First-principles data

When SiCl₃CH₂CHCH₂* dissociation into CH₂CHCH₂* and SiCl₃* on the Ni/Si-terminated NiSi(111) surface is calculated with RPBE//rev-vdW-DF2 (remark: not checked against measurements), the reaction energy (each species adsorbed separately) is -0.85 eV.
When loss of a C atom from COH* to the Al/Ni-terminated NiAl(110) surface, leaving OH* + C* is calculated with RPBE//rev-vdW-DF2 (remark: not checked against measurements), the reaction energy (each species adsorbed separately) is -0.62 eV.
When the step from cyclo[CCHCH(O)CHCHCH]* and O* (initial state) to cyclo[CCH(O)CHCCHCH]* and OH* (final state) on the W(110) facet is calculated with r2SCAN+rVV10//rev-vdW-DF2 (remark: not checked against measurements), the reaction energy (each species adsorbed separately) is 1.51 eV.
We ran r2SCAN+rVV10//rev-vdW-DF2 on the reaction SiN(C(CH3)(NCH3))(CH3)* → Me-amd* + Si* on Si-terminated IrSi(011) (axes b < a < c) (Me-amd: N,N'-dimethylacetamidinate) (remark: not checked against measurements) and found that its reaction energy (each species adsorbed separately) is 0.33 eV.
When the reaction CF3COOH → C2O2F3* + H* on amorphous Si₃N₄ with surface densities of 4.3 NH₂ and 4.3 NH per nm² (surface cell area 1.16 nm²) is calculated with ωB97M-V//r2SCAN+rVV10 (remark: not checked against measurements; its edge-sharing tetrahedra may be unusually reactive; one patch of a glass that a learned potential made; the slab has a lower form), the reaction energy (from the separated reactants to the adsorbed products) is -1.33 eV.
When the reaction Ta(CH3CH(CH2)CH3)I4* → Ta(CH3C(CH2)CH3)I4* + H* on Al-terminated Al3Ta(110) is calculated with rev-vdW-DF2 (remark: this method puts whole depositions too far uphill), the reaction energy (each species adsorbed separately) is 0.74 eV.
We ran rev-vdW-DF2 on r2SCAN+rVV10 geometries on the reaction Si-N + HF → Si-F + H-N of one molecule with one Si-N bond in amorphous SiOCN containing 11 atomic percent hydrogen (modeled as Si₄₀O₄₀N₁₈C₁₀H₁₄) (one scissile bond (1.75 Å) chosen for a low-lying product state, attacked Si centre bound to 2 O and 2 N, leaving-group N bound to 3 Si at 125° and 126° to the scissile bond) (remark: the same calculation in r2SCAN+rVV10 missed its lab check on reaction energies; the glass is a bond-switching model) and found that its reaction energy (from the free gas and the empty glass, negative if favourable) is -1.43 eV.
When the reaction CO* → C* + O* on Co(0001) is calculated with RPBE//rev-vdW-DF2 (remark: not checked against measurements), the reaction energy (each species adsorbed separately) is 0.97 eV.
We ran rev-vdW-DF2 on the elementary step CH₃CH* + * → CH₃C* + H* on Pt(111) (remark: not checked against measurements) and found that its reaction energy (each species adsorbed separately) is -0.82 eV.
We ran optB88-vdW//rev-vdW-DF2 on the reaction CH₃C(C)C(CH)CH₃* + O* → CH₃C(C)C(C)CH₃* + OH* on the Ru(101̄1) surface (remark: not checked against measurements) and found that its reaction energy (each species adsorbed separately) is 0.09 eV.
We ran optB88-vdW//r2SCAN+rVV10 on the reaction [C6H6N]* + MoOCl4 → Cl* + [C6H6N]MoOCl3 at a full inhibitor layer of aniline (bound by aniline + OH* → C6H6N* + H2O; 4.5 per nm²), less one molecule per cell, on amorphous Al₂O₃ film surface with an areal OH density of 7.2/nm² (surface cell area 1.11 nm²) (remark: not checked against measurements; one patch of a glass that a learned potential made; the slab has a lower form) and found that its reaction energy (from the separated reactants to the separated products) is -0.24 eV.
We ran HSE06-D3(BJ)//r2SCAN+rVV10 on the reaction HfCl4 → HfCl3* + Cl* at a full inhibitor layer of butanethiol (bound by BuSH + OH* → C4H9S* + H2O; 5.2 per nm²) on amorphous InGaZnO₄ film surface with an areal OH density of 6.9/nm² (surface cell area 1.16 nm²) (remark: not checked against measurements; a surface atom is drawn up, over an unknown barrier; in the adsorbed product the ligand only bridges to the surface; one patch of a glass that a learned potential made; the slab has a lower form) and found that its reaction energy (from the separated reactants to the adsorbed products) is -0.47 eV.